DFT results

| compound | symmetry | system | method | remark | result |
|---|---|---|---|---|---|
| rocksalt zirconium nitride | Fm$\bar{3}$m, #225 | O incorporated on the N sublattice, 1-in-16 replacement | DFT-LDA | - | density of states within about 0.4 eV of the Fermi level 0.322 states/eV per atom |
| CaC6 | P63/mmc | neutral Ca interstitial, 42-atom cell | SCAN+rVV10 | doubtful: the cell, or its vacuum, may be too small for this result | density of states within about 0.4 eV of the Fermi level 0.171 states/eV per atom |
| Sc5Ru4Ga | P4/mmm | neutral Sc vacancy (site 2 of 3), 40-atom cell | r2SCAN meta-GGA | - | density of states within about 0.4 eV of the Fermi level 0.700 states/eV per atom |
| Ti2Ru | P4/mmm | Ag substituting for Ru, 1 in 8 | DFT (PBEsol) | - | density of states within about 0.4 eV of the Fermi level 0.899 states/eV per atom |
| trigonal Ag$_3$O | P$\bar{3}$1m, #162 | neutral missing Ag atom, 24-atom supercell | r2SCAN meta-GGA | - | density of states within about 0.4 eV of the Fermi level 0.368 states/eV per atom |
| Ba5InAl5 | P-6m2 | Cd substituting for Al (4-fold site), 1 in 15 | DFT (PBEsol) | - | density of states within about 0.4 eV of the Fermi level 0.679 states/eV per atom |
| orthorhombic NiRh$_5$Ta$_2$ | Pbam, #55 | - | HSE06 hybrid DFT | - | density of states within about 0.4 eV of the Fermi level 0.472 states/eV per atom |
| BaPd2P2 | Cmme | - | vdW-DF | - | density of states within about 0.4 eV of the Fermi level 0.520 states/eV per atom |
| HgSnSe | Cmme | - | HSE06 hybrid DFT | - | density of states within about 0.4 eV of the Fermi level 0.124 states/eV per atom |
| SrMg6Au4 | P-6m2 | - | r2SCAN+SOC | - | density of states within about 0.4 eV of the Fermi level 0.410 states/eV per atom |
| RuIr2Cu2Al4 | C2 | Co substituting for Ru, 1 in 4 | r2SCAN meta-GGA | - | density of states within about 0.4 eV of the Fermi level 0.578 states/eV per atom; spin polarisation near the Fermi level -8.85 %; net spin moment of the cell 3.797 μB; largest spin moment on one atom 1.677 μB |
| Zr8C5N3 | R-3m | B substituting for N, 1 in 6 | DFT (PBEsol) | - | density of states within about 0.4 eV of the Fermi level 0.212 states/eV per atom |
| cubic YLaMg$_4$ | F$\bar{4}$3m, #216 | - | r2SCAN meta-GGA | - | density of states within about 0.4 eV of the Fermi level 0.927 states/eV per atom |
| hexagonal Hf$_4$SbAs$_2$P | P$\bar{6}$m2, #187 | Sn incorporated on the Sb sublattice, 1-in-4 replacement | r2SCAN meta-GGA | - | density of states within about 0.4 eV of the Fermi level 0.301 states/eV per atom |
| rhombohedral Au$_2$Ca$_4$Ge | R$\bar{3}$m, #166 | - | rMS-RPBEl | - | density of states within about 0.4 eV of the Fermi level 0.371 states/eV per atom |
| monoclinic Mo$_8$VNbSi$_6$ | C2, #5 | - | optB86b-vdW | - | density of states within about 0.4 eV of the Fermi level 0.646 states/eV per atom |
| Y3Au2Al | P4/mmm | - | HSE12+SOC | - | density of states within about 0.4 eV of the Fermi level 0.383 states/eV per atom |
| tetragonal NiRu$_2$Mo | P4/mmm, #123 | Zn incorporated on the Ni sublattice, 1-in-8 replacement | HSE06 hybrid DFT | - | density of states within about 0.4 eV of the Fermi level 0.532 states/eV per atom |
| orthorhombic Pd$_4$SrSi | Pmma, #51 | neutral missing Si atom, 24-atom supercell | HSE06 hybrid DFT | - | density of states within about 0.4 eV of the Fermi level 0.325 states/eV per atom |
| rhombohedral TaS$_2$ (tantalum disulfide) | R$\bar{3}$m, #166 | Ag incorporated on the Ta sublattice, 1-in-8 replacement | DFT-LDA | - | density of states within about 0.4 eV of the Fermi level 0.461 states/eV per atom |
| hexagonal RhLa$_2$Si$_3$ | P6/mmm, #191 | neutral Si on the Rh site, 24-atom supercell | r2SCAN-L | - | density of states within about 0.4 eV of the Fermi level 0.445 states/eV per atom |
| SrPd3P | C2/m | Au substituting for Pd (12-fold site), 1 in 18 | HSE12s | doubtful: it relaxed to a cell whose proportions differ from the given one's by over 8% | density of states within about 0.4 eV of the Fermi level 0.302 states/eV per atom |
| Sc3Ir2Ga3 | P31m | Lu substituting for Sc, 1 in 9 | HSE06 hybrid DFT | - | density of states within about 0.4 eV of the Fermi level 0.481 states/eV per atom |
| tetragonal Al$_5$Zn$_3$Sr$_2$ | P$\bar{4}$m2, #115 | neutral Al on the Zn site (4-fold site), 30-atom supercell | MS1 | - | density of states within about 0.4 eV of the Fermi level 0.319 states/eV per atom |